Simulation summary

With hybrid DFT (HSE06), we obtain for ZnHg3SeTe3 [R3m] a calculated lowest direct band-gap energy E_dir of 0.454 eV.

With DFT-PBEsol, we obtain for the rubidium platinum sulfide Rb₂PtS₂ [Immm] a calculated band gap of 1.17 eV.

With DFT (r2SCAN), we obtain for GeSiCSn [P3m1] an a-axis lattice constant of 3.715 Å, a c lattice constant of 6.182 Å, a theoretical density of 5.202 g/cm3 and an average nearest-neighbor distance of 2.102 Å.

With DFT (LDA), we obtain for the Sr-Ag-Pt-Sn compound SrAgPt₂Sn [I4̄m2] a near-Fermi-level density of states (DOS, window half-width ≈ 0.2 eV) of 0.435 states/eV per atom.